* ZrW₂(111) (Fd3̄m)/NdAlO₃(0001) (R3̄c), fit 3: r2SCAN+rVV10 shortest interatomic distance across the interface 2.08 Å, interfacial dipole shift 0.0739 eV
* ZrSiS contact to MoSi₂N₄ monolayer: r2SCAN+rVV10 with HSE06 band edges (remark: this method failed a lab check: a barrier's change between two contacts, against spectra) Schottky barrier to the conduction band 1.27 eV, Schottky barrier to the valence band 1.11 eV